formula	symmetry	theory	WGP extinction ratio at 248 nm [dB]	WGP transmittance at 248 nm [%]
PbSi₃Te₄	R3m	Meep, on r2SCAN+rVV10 with the gap of HSE06	23.5	49
hexagonal perovskite Ba₃NiIr₂O₉	-	Meep, on r2SCAN	26.9	48